TiHfSi2 in Pmc2_1; TPSS; density of states within about 0.2 eV of the Fermi level: 0.271 states/eV per atom
Sr2Au4ZnAgAl4 in C2/m; HSE; volume: 21.2 Å³ per atom
Ti2Pt2InSb in I-42d; vdW-DF3-opt2; formation energy: -0.74 eV per atom
FeTaCSe2 in P3m1; DFT-LDA; formation energy: -0.51 eV per atom
LiTaPtCd in F-43m; r²SCAN; mean electron effective mass: 1.87 electron masses
BaSnF6 in Fm-3m, +1.6% biaxial strain in the (001) plane; PET-MAD-S 1.6 (machine-learned potential); lowest optical phonon at the zone centre (negative if imaginary): 34.55 cm⁻¹
PdGe in P4/nmm; GGA-PBEsol; density of states within about 0.2 eV of the Fermi level: 0.220 states/eV per atom; mean Fermi velocity: 7.987 10⁵ m/s; Drude plasma energy (mean over directions): 5.406 eV; Drude plasma energy (in the basal plane): 5.165 eV; Drude plasma energy (along c): 5.859 eV; resistivity times mean free path, ρλ (mean over directions): 17.12 10⁻¹⁶ Ω m²
MgNi4Sb in F-43m; HSE (remark: doubtful: it includes the strain energy of another functional's geometry); formation energy: -0.06 eV per atom
FrK2F3 in P-3m1, +2.4% uniaxial strain along [0001]; LAK; volume: 21.9 Å³ per atom
CsBaBr3 in Pnma; HISS; lowest optical phonon at the zone centre (negative if imaginary): 16.47 cm⁻¹
Mg9InGa2 in P4/mmm; SevenNet-0 (machine-learned potential); formation energy: -0.08 eV per atom
Mo4GeSn3 in P-43m; r²SCAN; net magnetic moment: 1.01 μB per atom